DFT results

Q: What does r2SCAN+D4 give for Hg2SeBr2 (I-4m2)?
A: The net magnetic moment is 0.0 μB/atom.

Q: What does r²SCAN give for PdAu2 (I4/mmm)?
A: The density is 16.67 g/cm³, the energy above competing phases is 16 meV/atom, the cohesive energy is 3.74 eV/atom and the states at Fermi level is 0.37 per eV per atom.

Q: What does r²SCAN give for calcium zirconium oxide (CaZrO$_{3}$) (R3c) (remark: without LO-TO splitting)?
A: The highest zone-center phonon frequency is 769 cm-1.

Task: estimate the r²SCAN result for LuN$_{2}$Ta (P$\bar{6}$m2).
Answer: density 13.82 g/cm³, cohesive energy 7.12 eV/atom and states at Fermi level 0.063 per eV per atom

Q: What does r²SCAN give for AlB$_{4}$Li$_{4}$Ti (R$\bar{3}$m)?
A: The formation energy is -0.4 eV/atom.

Q: What does HSE give for platinum(IV) oxide (PtO$_{2}$) (P$\bar{3}$m1)?
A: The computed least direct gap is 3.87 eV, the density is 8.93 g/cm³ and the energy above competing phases is 38 meV/atom.
Measurements on PtO2 (hexagonal, P63/mmc) find a density of 10.2 g/cm³.

Q: What does r2SCAN+rVV10 give for I$_{2}$RuY$_{2}$ (P2$_{1}$/m) (spin-unpolarized)?
A: The density is 5.89 g/cm³, the cohesive energy is 4.58 eV/atom and the states at Fermi level is 0.092 per eV per atom.

Q: What does r²SCAN give for Nb2AlSb3 (P-4m2)?
A: The phonon-limited resistivity at 300 K is 40 μΩ cm.

Task: estimate the r2SCAN with spin-orbit coupling result for BiPdTe (P213).
Answer: mean spin splitting at the Fermi level in r2SCAN 70 meV

Task: estimate the GGA-PBEsol result for Heusler AlNi$_{2}$Ti.
Answer: phonon-limited resistivity at 300 K along the best direction 42.09 μΩ cm, ratio of the highest to the lowest resistivity by direction 1.00, phonon-limited resistivity at 77 K by Ziman's formula 7.66 μΩ cm, rise of the phonon-limited resistivity with temperature at 300 K 0.35 % per K, Drude lifetime of the electrons at 300 K 6.4 fs and plasma energy in PBEsol 4.25 eV

Task: estimate the phonons alone in r2SCAN, at 300 K result for Cu$_{2}$Si$_{2}$Y (I4/mmm).
Answer: mean free path of electrons at 300 K in r2SCAN 17.7 nm

Q: What does phonons alone in r2SCAN, at 300 K give for thorium diboride (ThB$_{2}$) (P6/mmm)?
A: The mean free path of electrons at 300 K is 13.3 nm.

Q: What does r²SCAN give for BeO$_{3}$Sr$_{2}$ (C2/m)?
A: The formation energy is -2.9 eV/atom.

Task: estimate the HSE result for silver(I) selenide (Ag$_{2}$Se) (P4/nmm).
Answer: formation energy -0.2 eV/atom
In experiments on Ag2Se (P212121), the formation enthalpy is -38 kJ/mol (298 K).

Q: What does r2SCAN+rVV10 give for Pt2H (Cmm2)?
A: The formation energy is 0.1 eV/atom.

Q: What does r²SCAN give for Os$_{3}$RuSi$_{4}$ (R3)?
A: The computed band gap is 0.5 eV.